Compound, Space group, Case, Method, Remark, Result
HfZrSi2, P4/mmm, -, vdW-DF-C09, -, D(E) averaged from about 0.2 eV below to about 0.2 eV above E_F 0.236 states/eV per atom; average band velocity magnitude at E_F 3.854 10⁵ m/s
LiNaFr2Se2, P-4m2, uniaxial strain ε = -1.5% along [100], DFT-PBEsol, -, strong-absorption onset (α = 10 μm⁻¹) 3.146 eV; optical reflectivity at a wavelength of 589 nm 20.13 %; optical constant n at 589 nm 2.616; extinction coefficient at 589 nm 0.161; optical constant n at 193 nm 1.373; extinction coefficient at 193 nm 1.429
NiZrO3, R-3, on the lattice of NiTiO3, GAM, -, maximum atom-resolved spin moment 1.512 μ_B
Sn2MgSe3, C2/m, atomic ordering with Immm symmetry, MACE-MPA-0 (machine-learned potential), -, volume 26 Å3/atom
SnH3BrClF, Pnma, -, DD-RSH-CAM, -, calculated band gap E_g 6.3 eV
Hg3MgSe3Te, Amm2, -, DFT-PBEsol, -, Hill shear modulus 13.43 GPa; modulus of elasticity (Hill average) 36.77 GPa; Hill-averaged Poisson ratio 0.369; polycrystalline longitudinal elastic wave velocity v_l 3.061 km s⁻¹; transverse sound velocity v_t of the polycrystalline aggregate 1.393 km s⁻¹; Debye characteristic temperature from elastic data 150.9 K
MoRu4Al3, Pmmm, -, SCAN+rVV10, doubtful: it includes the strain energy of another functional's geometry, total energy with respect to the I4/mmm-ordered phase 7.893 meV per atom
copper(I) dicyanamide, Cmcm, applied [001]–[100] shear of +3.6%, rev-vdW-DF2, -, electron effective mass m* 0.38 mₑ